Simulation summary

r²SCAN gives NaTi2O4 (Imma) (remark: the magnetic order is undecided) a largest site-resolved magnetic moment of 0.30 Bohr magnetons, a volume magnetization μ0M of 0.11 T, an abs(P(EF)) of 23 % and a min(E_non-FM) − EFM of 1 meV per magnetic atom.